(0001)-oriented Ir3Ti surface (P6_3/mmc, No. 194), 8.8 Å thick film; HSE; work function Φ: 4.8 eV
(111)-oriented Ag2Pd6B surface (Fm-3m, No. 225), 4.6 Å thick film; HSE (remark: doubtful); work function Φ: 4.9 eV
(101)-oriented Ru3Nb2Ti surface (P4/mmm, No. 123), 11.6 Å thick film; rev-vdW-DF2; work function Φ: 4.4 eV
(001)-oriented Cu4Y3Si2 surface (C2/m, No. 12), 23.0 Å thick film; GGA-PBEsol (remark: doubtful: the cells may differ in a second way, such as a distortion that only some of them made, so their differences needn't come from the stated change); work function Φ: 3.1 eV
PrAsO4 (I41/a), (001) surface, 5.7 Å film; PBEsol+SOC; work function Φ: 4.8 eV
(010)-oriented Al2ZnPt3Zr3 surface (Amm2, No. 38), 18.3 Å thick film; HSE; work function Φ: 3.9 eV
(110)-oriented RhIrW2 surface (P4/mmm, No. 123), 3.9 Å thick film; GGA-PBEsol; work function Φ: 4.6 eV
(110)-oriented Ti8C3N2 surface (C2/m, No. 12), 10.2 Å thick film; r²SCAN+D3(BJ)-ATM; work function Φ: 3.3 eV
Sn4Ir, (100) thin film, ~13 Å thick; r²SCAN; work function Φ: 4.3 eV
(10-10)-oriented PdZr6Te2 surface (P-62m, No. 189), 20.0 Å thick film; r²SCAN+SOC; work function Φ: 3.7 eV
BaIr2Sn2 (Fddd), (010) surface, 8.6 Å film; GGA-PBEsol; work function Φ: 3.7 eV
(001)-oriented PtNi surface (I4_1/amd, No. 141), 5.7 Å thick film; DFT-LDA; work function Φ: 5.7 eV
(101)-oriented Al4CuTi5 surface (P4/mmm, No. 123), 11.1 Å thick film; MS-B86bl; work function Φ: 3.6 eV
(001)-oriented AgMg2Sr surface (Cmcm, No. 63), 4.2 Å thick film; mTASK; work function Φ: 2.5 eV
Cu4Pt, (001) thin film, ≈7 Å thick, Cu → Co substitution at the outermost Cu sites; GGA-PBEsol; work function Φ: 5.1 eV
AlB2-type YB2 (P6/mmm), (10-11) surface, 6.8 Å film; r²SCAN; work function Φ: 3.4 eV